DFT results

According to r2SCAN+rVV10, a gain peak (mostly the bend of NH bonded to two Si) in the infrared difference spectrum (after less before, reacting groups only, field normal to the surface, 20 cm-1 line width) of the step O-H* + SiMe3(NMe2) → O-SiMe3* + HNMe2 on β-Si3N4(0001) with 6.0 OH and 6.0 NH per nm² (1.5 nm² cell) (remark: not checked against measurements; the product may have lower forms) has a height-matched single-line IR intensity gained per simulation cell of 12 km/mol.
According to r2SCAN+rVV10, a gain peak (mostly the rock of CH3 bonded to N) in the infrared difference spectrum (after less before, reacting groups only, field normal to the surface, 20 cm-1 line width) of the step SiMe3(NMe2) → SiMe3* + NMe2* on Ru(0001), with a quarter layer of O in hcp hollows (2×2) (lateral cell size 1.0 nm²) (remark: not checked against measurements; the product may have lower forms) has a height-matched single-line IR intensity gained per simulation cell of 1.1 km/mol.
At the r2SCAN+rVV10 level, a gain peak (mostly the antisymmetric deformation of CH3 bonded to N; the higher in wavenumber of 2 such) in the infrared difference spectrum (after less before, reacting groups only, field normal to the surface, 20 cm-1 line width) of the step C-H* + Hf(NMe2)4 → C-Hf(NMe2)3* + HNMe2 on H-passivated diamond(111) with a single H on each top-layer C (lateral cell size 0.9 nm²) (remark: not checked against measurements; the product may have lower forms) shows a height-matched single-line IR intensity gained per simulation cell of 1.3 km/mol.
According to r2SCAN+rVV10, a gain peak (mostly the antisymmetric C-H stretch of CH3 bonded to Si) in the infrared difference spectrum (after less before, reacting groups only, field normal to the surface, 20 cm-1 line width) of the step SiMe3(NMe2) → SiMe3* + NMe2* on bare aluminum (111) substrate (lateral cell size 1.1 nm²) (remark: not checked against measurements; the product may have lower forms) has a height-matched single-line IR intensity gained per simulation cell of 14 km/mol.
At the r2SCAN+rVV10 level, a gain peak (mostly the Si-H stretch of SiH bonded to three C) in the infrared difference spectrum (after less before, reacting groups only, field normal to the surface, 20 cm-1 line width) of the step Si-H* + Hf(NMe2)4 → Si-Hf(NMe2)3* + HNMe2 on 4H-SiC(0001) surface with each topmost Si atom terminated by one H (lateral cell size 1.0 nm²) (remark: not checked against measurements; the product may have lower forms) shows a height-matched single-line IR intensity gained per simulation cell of 81 km/mol.
At the r2SCAN+rVV10 level, a gain peak (mostly the symmetric C-H stretch of CH3 bonded to Si) in the infrared difference spectrum (after less before, reacting groups only, field normal to the surface, 20 cm-1 line width) of the step SiMe3(NMe2) → SiMe3* + NMe2* on bare Ag(111) (1.2 nm² cell) (remark: not checked against measurements; the product may have lower forms) shows a height-matched single-line IR intensity gained per simulation cell of 61 km/mol.
At the r2SCAN+rVV10 level, a gain peak (mostly the rock of CH3 bonded to C; the lower in wavenumber of 2 such) in the infrared difference spectrum (after less before, reacting groups only, field normal to the surface, 20 cm-1 line width) of the step AlMe2(OiPr) → AlMe(OiPr)* + Me* on bare Mo(110) (1.1 nm² cell) (remark: not checked against measurements; the product may have lower forms) shows a height-matched single-line IR intensity gained per simulation cell of 1.6 km/mol.
According to r2SCAN+rVV10, a gain peak (mostly the O-H stretch of hydrogen-bonded OH bonded to Si) in the infrared difference spectrum (after less before, reacting groups only, field normal to the surface, 20 cm-1 line width) of the step O-Ru(C5H5)* + H2O + H2O → O-Ru(OH)* + CpH + H2O (earlier: RuCp2 binds at O-H and loses Cp as CpH) on α-cristobalite SiO2(101) with 4.9 single silanols per nm² (1.6 nm² cell) (remark: not checked against measurements; the product may have lower forms) has a height-matched single-line IR intensity gained per simulation cell of 130 km/mol.
At the r2SCAN+rVV10 level, a gain peak (mostly the antisymmetric C-H stretch of CH3 bonded to C; the higher in wavenumber of 2 such) in the infrared difference spectrum (after less before, reacting groups only, field normal to the surface, 20 cm-1 line width) of the step Si-H* + Ir(acac)3 → Si-Ir(acac)2* + Hacac on H/Si(100)-(2×1) at 1 ML coverage (one H on each dimerized Si) (lateral cell size 1.2 nm²) (remark: not checked against measurements; the product may have lower forms) shows a height-matched single-line IR intensity gained per simulation cell of 2.6 km/mol.
At the r2SCAN+rVV10 level, a gain peak (mostly the O-H stretch of OH bonded to two Zn) in the infrared difference spectrum (after less before, reacting groups only, field normal to the surface, 20 cm-1 line width) of the step O-H* + O-SiH2(NHtBu)* → (O)2SiH2* + tBuNH2 (earlier: SiH2(NHtBu)2 binds at O-H and loses NHtBu as tBuNH2) on a-InGaZnO4 surface at a coverage of 6.9 OH/nm² (lateral cell size 1.2 nm²) (remark: not checked against measurements; one small patch, and a learned potential made the glass; the product may have lower forms) shows a height-matched single-line IR intensity gained per simulation cell of 32 km/mol.
At the r2SCAN+rVV10 level, a gain peak (mostly the symmetric C-H stretch of CH3 bonded to C) in the infrared difference spectrum (after less before, reacting groups only, field normal to the surface, 20 cm-1 line width) of the step Si-H* + Hf(NEtMe)4 → Si-Hf(NEtMe)3* + HNEtMe on H-terminated Si0.5Ge0.5(100)-(2×1) (one H per dimer atom) (lateral cell size 1.2 nm²) (remark: not checked against measurements; one random arrangement of the alloy; the product may have lower forms) shows a height-matched single-line IR intensity gained per simulation cell of 25 km/mol.
According to r2SCAN+rVV10, a gain peak (mostly the umbrella of CH3 bonded to N) in the infrared difference spectrum (after less before, reacting groups only, field normal to the surface, 20 cm-1 line width) of the step Hf(NMe2)4 → Hf(NMe2)3* + NMe2* on p(2×2) buckled-dimer reconstruction of clean Ge(100) (lateral cell size 1.3 nm²) (remark: not checked against measurements; the product may have lower forms) has a height-matched single-line IR intensity gained per simulation cell of 2.3 km/mol.
According to r2SCAN+rVV10, a gain peak (mostly the O-H stretch of hydrogen-bonded OH bonded to two Hf; the 3rd highest in wavenumber of 3 such) in the infrared difference spectrum (after less before, reacting groups only, field normal to the surface, 20 cm-1 line width) of the step O-H* + TiCl4 → O-TiCl3* + HCl on hydroxylated (-111) surface of monoclinic HfO2 with 2.3 terminal OH/nm² and 2.3 bridging OH/nm² (lateral cell size 1.3 nm²) (remark: not checked against measurements; the product may have lower forms) has a height-matched single-line IR intensity gained per simulation cell of 26 km/mol.